Simulation summary

Within r2SCAN meta-GGA, the (100) surface plane of Fe2Pt3 (space group Fdd2, No. 43) (film 6.9 angstroms in thickness) is found to have a density of states N(E) averaged over approximately EF ± 0.2 eV of 0.701 states/eV per atom, a spin polarization near the Fermi level of -61.30 % and a maximum site-projected spin moment of 3.426 Bohr magnetons.
Within HSE06 hybrid DFT, the (10-10) surface plane of TaIrCo (space group P6_3/mmc, No. 194) (film 11.0 angstroms in thickness) is found to have a density of states N(E) averaged over approximately EF ± 0.2 eV of 0.360 states/eV per atom.
Within v2-sregTM, a thin film exposing the (100) face of CaFeC (thickness t ≈ 12 Å (ordered-cell indices), Cd substitution at the outermost Ca sites) is found to have a density of states N(E) averaged over approximately EF ± 0.2 eV of 0.496 states/eV per atom.
The (110) surface plane of VRu2Zn (space group Fm-3m, No. 225) (film 6.3 angstroms in thickness) was studied in HSE06 hybrid DFT, where its density of states N(E) averaged over approximately EF ± 0.2 eV equals 0.443 states/eV per atom.
Within r2SCAN meta-GGA, a (10-10) film of FePt2 (about 13 Å thick, with Ru for the outermost Fe) is found to have a density of states N(E) averaged over approximately EF ± 0.2 eV of 0.726 states/eV per atom, a spin polarization near the Fermi level of -29.17 % and a maximum site-projected spin moment of 3.433 Bohr magnetons.
Within r²SCAN+SOC, the (010) surface of ZrInSb2 (space group Amm2) (7.9 Å film) is found to have a density of states N(E) averaged over approximately EF ± 0.2 eV of 0.401 states/eV per atom.
The (110) surface plane of HfAuAg (space group P4/mmm, No. 123) (film 9.9 angstroms in thickness) was studied in HSE06 hybrid DFT, where its density of states N(E) averaged over approximately EF ± 0.2 eV equals 0.304 states/eV per atom.
The (100) surface plane of CrB-type ScGa (film 4.0 angstroms in thickness) was studied in r²SCAN+SOC, where its density of states N(E) averaged over approximately EF ± 0.2 eV equals 1.466 states/eV per atom.